Computed values

BaPtZn4 [Pmma], neutral Zn vacancy (site 2 of 3), 24-atom cell; DFT (r2SCAN); DOS within ~0.4 eV of EF: 0.446 states/eV per atom
rock-salt scandium monoselenide, germanium-on-scandium substitution (Ge(Sc)), 1 in 16; DFT-PBEsol; DOS within ~0.4 eV of EF: 0.580 states/eV per atom
hafnium tungsten molybdenum nitride (HfW₃Mo₄N₈) [Pm], carbon-on-nitrogen substitution (C(N)) (site 2 of 8), 1 in 16; DFT-PBEsol; DOS within ~0.4 eV of EF: 0.387 states/eV per atom
Ga₂Mg₃Bi₃ intermetallic [Fmmm]; LAK (remark: doubtful); DOS within ~0.4 eV of EF: 0.353 states/eV per atom
Ba₂CaMg₃ intermetallic [P4/mmm], neutral barium vacancy (V(Ba)), 24-atom cell; DFT-PBEsol; DOS within ~0.4 eV of EF: 0.981 states/eV per atom
AuCu5Sn4Bi2 [P3m1], neutral Sn vacancy (site 3 of 4), 36-atom cell; DFT-PBEsol; DOS within ~0.4 eV of EF: 0.377 states/eV per atom
LaPt₃Al₂ intermetallic [P6/mmm], lead-on-aluminum substitution (Pb(Al)), 1 in 12; hybrid DFT (HSE06); DOS within ~0.4 eV of EF: 0.303 states/eV per atom
Ag₄Zn₃ intermetallic [P6/mmm], gold-on-silver substitution (Au(Ag)) (14-fold site), 25% Au; hybrid DFT (HSE06) (remark: doubtful: the cells may differ in a second way, such as a distortion that only some of them made, so their differences needn't come from the stated change); DOS within ~0.4 eV of EF: 0.281 states/eV per atom
Ba4MnNi3As4N2 [P1]; DFT-PBEsol; DOS within ~0.4 eV of EF: 0.575 states/eV per atom; degree of spin polarisation around EF: 2.69 %; maximum spin magnetic moment on a single atom: 0.722 μB
lanthanum platinum germanide (La₃Pt₄Ge₄) [Immm], neutral platinum interstitial (Ptᵢ), 33-atom cell; DFT-PBEsol; DOS within ~0.4 eV of EF: 0.588 states/eV per atom
Ni6BSi2 [P31m], neutral Ni vacancy (12-fold site), 27-atom cell; DFT-PBEsol; DOS within ~0.4 eV of EF: 0.485 states/eV per atom
zirconium tantalum carbide (ZrTaC₂) [R3̄m], neutral tantalum vacancy (V(Ta)), 32-atom cell; DFT-PBEsol; DOS within ~0.4 eV of EF: 0.250 states/eV per atom
PtPd₁₄Bi intermetallic [Amm2], neutral palladium vacancy (V(Pd)) (site 6 of 7), 32-atom cell; MS0; DOS within ~0.4 eV of EF: 1.397 states/eV per atom
rutile-type iridium oxide, sodium-on-iridium substitution (Na(Ir)), 1 in 8; DFT-PBEsol; DOS within ~0.4 eV of EF: 0.526 states/eV per atom
zirconium tin sulfide (Zr₄SnS₈) [R3̄m], bismuth-on-zirconium substitution (Bi(Zr)) (site 1 of 2), 1 in 8; DFT-PBEsol; DOS within ~0.4 eV of EF: 0.346 states/eV per atom
hafnium zirconium vanadium selenide (HfZrVSe₆) [R3]; rev-vdW-DF2 (remark: doubtful); DOS within ~0.4 eV of EF: 0.467 states/eV per atom; formation energy referenced to the R3̄ phases of Zr₂VSe₆ and Hf₂VSe₆: 0.203 meV atom⁻¹